Simulation summary

## transition state 2 in the aqueous-phase scission of the Ge-Ge bond of GeH2(GeH3)-GeH3, a cluster model of Ge, by the OH⁻ anion, 2 further explicit waters, etchant at 1 mol/L, direct path with no adduct; at this point: H transfer
ωB97M-V/SMD//B3LYP-D4 results
q_IAO(central Ge): 0.67 e
IAO charge on the leaving Ge: -0.04 e

## third transition state in the aqueous cleavage of the Ge-Ge bond of Ge(OH)3-GeH3 (a cluster model of germanium) by water (helped by NH3), 3 further explicit waters, etchant at 1 mol/L, associative path; at this point: H transfer
ωB97M-V/SMD//B3LYP-D4 results
q_IAO(central Ge): 1.75 e
IAO charge on the leaving Ge: -0.12 e

## intermediate in the aqueous cleavage of the Ge-Si bond of Ge(OH)2-Si on an edge of a ten-atom cage cut from silicon and capped with H, as on a (100) face, with Si elsewhere (a cluster model of SiGe) by water, 3 further explicit waters, in pure water, direct path with no adduct; at this point: with the bond broken and a new group on the center
ωB97M-V/SMD//B3LYP-D4 results
q_IAO(central Ge): 1.33 e
IAO charge on the leaving Si: -0.40 e

## first transition state in the aqueous cleavage of the Ge-Si bond of GeH2-Si on an edge of a ten-atom cage cut from silicon and capped with H, as on a (100) face, with Si elsewhere (a cluster model of SiGe) by F⁻, 3 further explicit waters, etchant at 1 mol/L, direct path with no adduct; at this point: Ge-F forms, Ge-O forms and Ge-Si breaks
ωB97M-V/SMD//B3LYP-D4 results
q_IAO(central Ge): 0.73 e
IAO charge on the leaving Si: -0.41 e

## fourth transition state in the aqueous cleavage of the Ge-Ge bond of Ge(OH)2F-GeH3 (a cluster model of germanium) by F⁻, 3 further explicit waters, etchant at 1 mol/L, associative path; at this point: 2 H transfers
ωB97M-V/SMD//B3LYP-D4 results
q_IAO(central Ge): 1.82 e
IAO charge on the leaving Ge: -0.33 e

## the intermediate in the aqueous cleavage of the Ge-Si bond of GeH3-SiH3 (a cluster model of SiGe) by OH⁻ with N(CH3)4⁺, 3 further explicit waters, etchant at 1 mol/L, its parts already together, direct path with no adduct; at this point: with the bond broken and a new group on the center
ωB97M-V/SMD//B3LYP-D4 results
q_IAO(central Ge): 0.80 e
IAO charge on the leaving Si: -0.29 e
Wiberg bond order (WBO) of the new germanium–oxygen bond: 0.73

## second transition state in the aqueous cleavage of the Ge-Ge bond of GeH2-Ge on an edge of a ten-atom cage cut from germanium and capped with H, as on a (100) face (a cluster model of germanium) by water, 3 further explicit waters, in pure water, direct path with no adduct; at this point: H transfer
ωB97M-V/SMD//B3LYP-D4 results
q_IAO(central Ge): 0.68 e
IAO charge on the leaving Ge: -0.37 e